{"formula": "a-Si3N4 surface at coverages of 4.3 nm⁻² for NH2 and 4.3 nm⁻² for NH", "case": "surface Si atom (bonded to 4 N, and to N of the adsorbate; 1.7 Å below the adsorbate-free surface's top heavy atom) beside intact adsorbed NH3, 0.86 nm⁻² coverage", "xc": "r2SCAN on r2SCAN+rVV10 geometries", "remark": "one small patch, and a learned potential made the glass; the surface is metastable, as it has a lower form", "Bader charge of Si (ground state) [e]": 3.06, "Bader charge of Si (with the core hole, counting its charge) [e]": 2.88}
{"formula": "F-terminated Si(100)-(2×1) (one F per dimer atom)", "case": "surface Si atom (bonded to 2 F and 2 Si; 1.5 Å below the adsorbate-free surface's top heavy atom) beside intact adsorbed MoO2Cl2, 0.85 nm⁻² coverage", "xc": "r2SCAN on r2SCAN+rVV10 geometries", "remark": "a bond of the surface opens", "Bader charge of Si (ground state) [e]": 1.49, "Bader charge of Si (with the core hole, counting its charge) [e]": 0.90}
{"formula": "dehydrated amorphous SiO2 with strained, exposed Si sites and 1.4 free OH/nm²", "case": "surface Si atom (bonded to 4 O, and to Cl of the adsorbate; 1.5 Å below the adsorbate-free surface's top heavy atom) beside intact adsorbed AlMe2Cl, 0.69 nm⁻² coverage", "xc": "r2SCAN on r2SCAN+rVV10 geometries", "remark": "one small patch, and a learned potential made the glass; the surface is metastable, as it has a lower form; at best metastable, as a reacted form is lower", "Bader charge of Si (ground state) [e]": 3.17, "Bader charge of Si (with the core hole, counting its charge) [e]": 3.11}
{"formula": "4H-SiC", "sg": "P63mc", "case": "Ge on Si's site next to O on C's site, 4H polytype, charge 0, on the Si site with 4 C at 1.89 to 1.90 Å and the C site with 4 Si at 1.89 Å", "xc": "r²SCAN", "Bader charge of Si (one atom 2.2 Å from the defect's centre) [e]": 2.23, "Bader charge of Si (mean over 2 atoms 2.3 Å from the defect's centre) [e]": 2.88, "Bader charge of C (one atom 2.4 Å from the defect's centre) [e]": -2.44, "Bader charge of C (mean over 2 atoms 2.8 Å from the defect's centre) [e]": -2.49, "Bader charge of C (mean over 4 atoms 3.1 Å from the defect's centre) [e]": -2.77, "Bader charge of Si (one atom 3.1 Å from the defect's centre) [e]": 2.77}